At the r2SCAN+rVV10 level, Sn₂Ge₃S₂Se₃ (R3m, rhombohedral) (-2.25% uniaxial strain along [0001], other dimensions held) shows a theoretical lowest direct band-gap energy E_dir of 0.371 eV. According to HSE06 hybrid DFT, BiLiS₂ (R3̄m, rhombohedral) (+0.75% biaxial strain in the (0001) plane) has a theoretical bandgap energy of 1.99 eV. According to optB88-vdW, ScYLi₂I₈ (C2/m, monoclinic) (remark: doubtful) has a directionally averaged hole effective mass (harmonic mean) of 0.914 m₀. According to PBEsol+DMFT, TiIrCoIn (F-43m) (on the lattice of ScIrCoIn) has a max. long-lived d moment (PM state) of 0.927 μ_B, a highest instantaneous on-site magnetic moment of the d electrons of 1.601 μ_B and a quasiparticle mass enhancement 1/Z of 2.819. According to WC, ZnRu₂W (P4/mmm, tetragonal) has a formation energy from the elements of -0.09 eV per atom. At the SCAN level, Au₄LiY (R3m, rhombohedral) (remark: doubtful: it includes the strain energy of another functional's geometry) shows a formation energy from the elements of -0.74 eV per atom. According to DFT (PBEsol), Zn₂MgRb₂Se₄ (C2/m, monoclinic) has an electron effective mass m* of 0.18 m₀. According to HSE06 hybrid DFT, NiPdLaP₂ (I4̄m2, tetragonal) has a formation energy from the elements of -1.10 eV per atom.